Calculated properties

N substituting for the Ge atom at a dangling-bond site (three Ge back bonds) near the Al2O3/Ge(001) interface, 0.5 Å deep in Ge, interface 2, bottom Ge(001)/Al2O3 interface
functional: HISS
remark: one site in one model; shallow levels aren't counted
equilibrium charge state at E_F = E_VBM of Ge: 0.00 e
stable defect charge at the n-type limit of the Ge gap (E_F = E_CBM): -1 e